{"formula": "Al3 As2 P1", "sg": "Imm2, No. 44", "case": "uniaxial strain ∥ [010]: +1%", "xc": "PBEsol", "min. optical phonon freq. at Γ (imag. as negative) [cm-1]": 93.00, "orientationally averaged electronic relative permittivity εr,∞": 9.121, "orientationally averaged refractive index in the long-wavelength limit": 3.020}
{"formula": "wolframite-type gallium tantalate", "xc": "PBEsol", "min. optical phonon freq. at Γ (imag. as negative) [cm-1]": 115.0, "orientationally averaged electronic relative permittivity εr,∞": 5.075, "orientationally averaged refractive index in the long-wavelength limit": 2.253}
{"formula": "gallium(II) sulfide (GaS)", "sg": "P-6m2, No. 187", "case": "under biaxial strain of +1.5% in the (0001) plane", "xc": "PBE+D3(BJ)", "min. optical phonon freq. at Γ (imag. as negative) [cm-1]": 25.86}
{"formula": "SiGe", "sg": "Ama2", "case": "+1.6% uniaxial strain along [100], other dimensions held", "xc": "LDA", "min. optical phonon freq. at Γ (imag. as negative) [cm-1]": 73.68}
{"formula": "Ni1 W2", "sg": "I4/mmm, No. 139", "xc": "PET-OMat-S (machine-learned potential)", "min. optical phonon freq. at Γ (imag. as negative) [cm-1]": 120.4}
{"formula": "Hg1 Mg1 O3 Zn1", "sg": "P3m1, No. 156", "xc": "MACE-MPA-0 (machine-learned potential)", "min. optical phonon freq. at Γ (imag. as negative) [cm-1]": 29.75}
{"formula": "Mg1 Zr3", "sg": "Pm-3n, No. 223", "xc": "SevenNet-0 (machine-learned potential)", "min. optical phonon freq. at Γ (imag. as negative) [cm-1]": 71.08}
{"formula": "Ga1 In3 S1 Se3", "sg": "P3m1, No. 156", "case": "under biaxial strain of +0.8% in the (0001) plane", "xc": "PET-OMAD-S+D3(BJ) (machine-learned potential)", "min. optical phonon freq. at Γ (imag. as negative) [cm-1]": 20.62}
{"formula": "Sn2GeSi", "sg": "P3m1", "xc": "PBE", "min. optical phonon freq. at Γ (imag. as negative) [cm-1]": 43.20}
{"formula": "C1 Ti1 W1", "sg": "P3m1, No. 156", "case": "P = 10 GPa", "xc": "r²SCAN", "min. optical phonon freq. at Γ (imag. as negative) [cm-1]": 190.9}
{"formula": "S1 Se1 W1", "sg": "P-3m1, No. 164", "case": "uniaxial strain ∥ [1-100]: +2.4%", "xc": "PET-MAD-S 1.6+D3(BJ) (machine-learned potential)", "min. optical phonon freq. at Γ (imag. as negative) [cm-1]": 15.73}
{"formula": "L12 NiAu3", "xc": "EAM (force field)", "min. optical phonon freq. at Γ (imag. as negative) [cm-1]": 82.92}